| compound | space group | system | theory | energy of formation [eV] |
|---|---|---|---|---|
| Y$_{2}$ScGa$_{9}$ | P4/mmm, tetragonal | neutral Y vacancy (V$_{\mathrm{Y}}$), 48-atom cell, μ$_{i}$ = μ$_{i}$(pure element) | DFT (PBEsol) | 2.99 |
| Ca$_{4}$Mg$_{3}$H$_{14}$ | P$\bar{6}$2m, hexagonal | neutral H vacancy (V$_{\mathrm{H}}$) (12-fold site), 63-atom cell, μ$_{i}$ = μ$_{i}$(pure element) | PET-OMat-S+D3(BJ) (machine-learned potential) | 1.02 |